First-principles data

Crystal; Space group; System; Theory; Result
HfRb2F4Cl2; C2/m, No. 12; -; DFT (r2SCAN); calculated energy band gap 6.36 eV
Ti2AgCuGa2; P-6m2; at 12 GPa; DFT (r2SCAN); "lattice parameter along the a axis 4.220 Å; c-axis length 5.514 Å; D_calc 7.941 g/cm^3; mean nearest-neighbor separation 2.515 Å; avg. NN distance at the Cu site (11 neighbors) 2.681 Å"
RhCuIr2Ba2B4; C222, No. 21; -; PET-OMat-S (machine-learned potential); "arithmetic mean of the Voigt and Reuss shear moduli 47.00 GPa; VRH Young's modulus 120.1 GPa; Poisson's ratio (Hill) 0.278; vL (polycrystal) 4.309 km/s; polycrystalline transverse sound velocity 2.391 km/s; elastic Debye temperature θD 305.1 K"
Ni6ZnTi; Cmmm, No. 65; in the unit cell of ZrTiNi6; DFT (r2SCAN); "mean nearest-neighbor separation 2.570 Å; avg. NN distance at the Zn site (12 neighbors) 2.581 Å"
Ge2ScSbSe5; R3m, No. 160; -; r2SCAN+rVV10; minimum optical phonon frequency ω_min at the Γ point (imaginary modes negative) 26.70 cm-1
Mg2Cd5Se7; R3m; -; DFT-PBEsol; enthalpy of formation -0.75 eV per atom
NbTiGe2Si2; F222, No. 22; -; r2SCAN+SOC; electronic DOS in a window of about ±0.2 eV centered on the Fermi energy 0.268 states/eV per atom
ordered TaGe0.25Si1.75; P4mm, No. 99; -; hybrid DFT (HSE06); calculated energy band gap 0.00 eV